DFT results

Task: estimate the DFT-LDA result for ordered GeS0.5Te1.5 in Cm, monoclinic.
Answer: near-Fermi-level density of states (DOS, window half-width ≈ 0.2 eV) 0.303 states/eV per atom

Task: estimate the HSE result for CHfNTa in Pmma, orthorhombic.
Answer: near-Fermi-level density of states (DOS, window half-width ≈ 0.2 eV) 0.179 states/eV per atom

Q: What does DFT-LDA give for ordered Mo1.5W0.5N in Pmm2, orthorhombic?
A: The near-Fermi-level density of states (DOS, window half-width ≈ 0.2 eV) is 0.375 states/eV per atom.

Q: What does optB88-vdW give for TiIr in P4/mmm?
A: The near-Fermi-level density of states (DOS, window half-width ≈ 0.2 eV) is 1.068 states/eV per atom, the ⟨v_F⟩ is 4.036 10⁵ m/s, the free-carrier plasma energy averaged over all directions is 6.190 eV, the ω_p (basal plane) is 5.803 eV, the free-carrier plasma energy in the c direction is 6.901 eV and the ρ × λ (directional average) is 6.274 10⁻¹⁶ Ω m².

Q: What does r²SCAN+rVV10 give for AgCu2 in I4/mmm, tetragonal?
A: The near-Fermi-level density of states (DOS, window half-width ≈ 0.2 eV) is 0.286 states/eV per atom.

Task: estimate the HSE result for Ir2MoTa in Cmmm, orthorhombic.
Answer: near-Fermi-level density of states (DOS, window half-width ≈ 0.2 eV) 0.579 states/eV per atom and ⟨v_F⟩ 6.364 10⁵ m/s

Task: estimate the r²SCAN result for Au2MgMnN2Pt4 in I4/mmm, tetragonal (on the lattice of MgMnNi4Au2N2).
Answer: near-Fermi-level density of states (DOS, window half-width ≈ 0.2 eV) 0.317 states/eV per atom, spin polarisation near the Fermi level -7.97 % and largest on-site spin moment 3.045 Bohr magnetons

Task: estimate the HSE result for Al2AsIn2N3 in Pm, monoclinic (-1% biaxial strain in the (001) plane).
Answer: near-Fermi-level density of states (DOS, window half-width ≈ 0.2 eV) 0.086 states/eV per atom, ΔE vs. the undeformed cell 2.042 meV/atom and mean in-plane normal stress in the tension-positive convention -2.206 GPa

Q: What does HSE give for SrAgCuGe2 in I-4m2?
A: The near-Fermi-level density of states (DOS, window half-width ≈ 0.2 eV) is 0.283 states/eV per atom, the arithmetic mean of the Voigt and Reuss shear moduli is 39.47 GPa, the polycrystalline Young's modulus (Hill) is 99.52 GPa, the second-order elastic constant C11 is 125.6 GPa, the second-order elastic constant C12 is 24.07 GPa and the second-order elastic constant C13 is 51.64 GPa.

Q: What does HSE12s give for Si2V3W in Fmm2, orthorhombic (on the lattice of Ta3WSi2)?
A: The near-Fermi-level density of states (DOS, window half-width ≈ 0.2 eV) is 0.558 states/eV per atom.

Q: What does r²SCAN give for AuB2Ti2 in Cmmm, orthorhombic?
A: The near-Fermi-level density of states (DOS, window half-width ≈ 0.2 eV) is 0.360 states/eV per atom, the free-carrier plasma energy averaged over all directions is 4.160 eV and the ρ × λ (directional average) is 14.25 10⁻¹⁶ Ω m².

Q: What does r²SCAN give for BaCa2LiSr in P4/mmm, tetragonal?
A: The near-Fermi-level density of states (DOS, window half-width ≈ 0.2 eV) is 1.298 states/eV per atom, the free-carrier plasma energy averaged over all directions is 2.441 eV, the ω_p (basal plane) is 2.287 eV, the free-carrier plasma energy in the c direction is 2.724 eV, the ρ × λ (directional average) is 26.68 10⁻¹⁶ Ω m² and the in-plane ρλ product is 30.67 10⁻¹⁶ Ω m².